r²SCAN gives Mg2Zn3Al in R-3m a phonon-limited resistivity at 300 K of 11 μΩ cm.
GGA-PBEsol gives Ga7AsSb6 in R3m, #160 a volume of 28 Å³/atom.
PBEsol0 predicts that Y2CS in R3m, #160 has a theoretical band gap of 1.7 eV.
SevenNet-l3i5 (machine-learned potential) predicts that ZrV2N in P4/nmm has a volume of 14 Å³/atom.